Simulation summary

* monoclinic In$_2$Ga$_3$AlAs$_6$ [Cm, no. 8]: GGA-PBEsol volume 24.4 Å3/atom
* rutile MnF2 [P42/mnm]: r²SCAN shear sound speed (polycrystalline) 2.708 km/s, Debye temperature from elastic constants 386.7 K; vs observed: transverse speed of sound 2.804 km/s (rutile, 298 K, isotropic Hill average from single-crystal elastic constants, resonance), Debye temperature 397.5 K (rutile, 298 K, from elastic constants, from Hill average sound velocities at room temperature, ultrasonic pulse)
* monoclinic ordered Ga$_{0.4}$Al$_{0.6}$Sb [C2, no. 5]: GGA-PBEsol (remark: doubtful) ε(0) 15.4
* ScIn3N4 [P3m1], -0.8% biaxial strain in the (0001) plane: GGA-PBEsol volume 14.9 Å3/atom